DFT results

Calculations on an O atom (bonded to 1 In and 2 Zn; 3.86 Å from the defect) at an O vacancy holding one H (charge +1; as H on metal; the missing O was bonded to 1 In, 1 Ga and 1 Zn; nearest metals In at 2.1 Å, Zn at 2.4 Å, Ga at 3.3 Å, In at 3.5 Å and Zn at 3.7 Å) in amorphous InGaZnO4 of low density (5.24 g/cm³) with HSE06 on r²SCAN geometries (remark: such values missed their lab check; a learned potential made the glass; includes a lasting rearrangement of the glass) yield a C_Q(¹⁷O) of 2.74 MHz.